First-principles data

At the GW (G₀W₀@PBE) level, H₂CaCdO₂Cl₂ (P3m1) (1 + 1 superlattice) shows a computed band gap of 5.26 eV.
At the rVV10 level, MnFeNi (I4mm) (remark: not the ground state) shows a computed band gap of 0.00 eV.
At the WC level, 2H-AgCoO2 (P63/mmc) shows a computed band gap of 0.31 eV.
According to GGA-PBE, SrGaSi (Pmna) (2 + 2 superlattice) has a computed band gap of 0.00 eV.
According to HSE06@PBE, ordered ZrS₀.₅Se₁.₅ (P3m1) has a computed band gap of 1.01 eV.
According to HSE, In2Ga2PAs3 (R3m) has a computed band gap of 0.34 eV.
At the AM05 level, TaO₂F (P4/mmm) shows a computed band gap of 1.55 eV. When TaO2F (Pm-3m) is measured, the optical gap is 4.1 eV (powder, diffuse reflectance).
At the GGA-PBEsol level, ordered Ba₀.₅Sr₀.₅O₂ (Pmmn) (2 + 2 superlattice) shows a computed band gap of 2.28 eV.
At the GW (G₀W₀@PBEsol) level, In₂Al₂AsP₂Sb (Pm) shows a computed band gap of 0.96 eV.
At the HSE06@PBE level, a 2D sheet of PtSe₂ (two layers, parallel, Se over a deeper Se) shows a computed band gap of 0.50 eV.
According to HSE06@PBE, a 2D sheet of HfS₂ (two layers, parallel, S over Hf) has a computed band gap of 1.93 eV.
According to GW (G₀W₀@PBE), galena (PbS) (Fm-3m) has a computed band gap of 0.85 eV. Experiment gives it a band gap of 0.42 eV (NaCl type).
According to GGA-PBE, LiGaSeS (P2/m) (1 + 1 superlattice) has a computed band gap of 0.86 eV.
At the GGA-PBEsol level, FeCoPtNi (R3m) shows a computed band gap of 0.00 eV.
According to GGA-PBEsol, Si₃GeSn₂ (Cm) has a computed band gap of 0.00 eV.
According to LDA, SbAsSSeI₂ (Pm) (1 + 1 superlattice) has a computed band gap of 1.11 eV.